{"compound": "a free-standing (-111) film of 6 cation layers cut from monoclinic (P21/c) ZrO2", "system": "bare, doped with 1 Al for Zr and 1 interstitial H per 44 Å² cell, dopants in the second cation layer", "method": "r2SCAN+rVV10", "remark": "not checked against measurements", "energy to incorporate Al from α-Al₂O₃ and H2O while expelling monoclinic ZrO2 [eV per Al]": 0.860, "doping-induced change in the vacuum level difference (dopant-side surface minus opposite surface) [eV]": 0.16}
{"compound": "a free-standing (001) film of 6 cation layers cut from monoclinic (P21/c) HfO2", "system": "2×1 cell, bare, doped with 1 Al for Hf and 1 interstitial H per 53 Å² cell, dopants in the middle layers", "method": "one-shot HSE06 on r2SCAN+rVV10 orbitals and geometries", "remark": "not checked against measurements", "energy to incorporate Al from α-Al₂O₃ and H2O while expelling monoclinic HfO2 [eV per Al]": 0.983}